First-principles data

formula	symmetry	functional	magnetic moment [Bohr magnetons per atom]
Mg3AsN	Cmcm	r2SCAN+rVV10	0.0